{"formula": "As4 Ga4 Hg1 S1", "sg": "No. 160", "xc": "r2SCAN meta-GGA", "remark": "without LO-TO splitting", "maximum zone-center phonon frequency (no LO-TO splitting) [cm^-1]": 356}